Calculations on SiMe2(NMe2)2 adsorbed on amorphous SiO2 with 2.1 OSiMe3 and 2.1 OH per nm² (0.69 intact molecules per nm²) with ωB97M-V//r2SCAN+rVV10 (remark: not checked against measurements; one small patch, and a learned potential made the glass; the surface is metastable, as it has a lower form) yield an energy of adsorption, negative when adsorption is favorable of -0.81 eV.

With LAK on r2SCAN geometries, we obtain for an O atom (bonded to 2 In and 1 Ga; 2.54 Å from the defect) at interstitial H (charge +1; as a hydroxyl; nearest metals In at 2.6 Å, In at 2.7 Å, Ga at 3.0 Å, Ga at 3.0 Å and Zn at 3.4 Å) in amorphous InGaZnO4 (remark: such values missed their lab check; a learned potential made the glass) a ¹⁷O NMR quadrupolar coupling parameter C_Q of 4.00 MHz.

Calculations on CF(ads) on Ru(0001) with rev-vdW-DF2 (remark: this method missed its lab check) yield a ΔEf (vs. CH4(g), HF(g), H2(g)) of 1.04 eV.

With rev-vdW-DF2, we obtain for CCHCHCHCHCC* dissociation to CCHCHCCHCC* + H* at the (110) surface of molybdenum (remark: this method missed its lab check) a reaction barrier measured from the adsorbed reactant of 0.60 eV.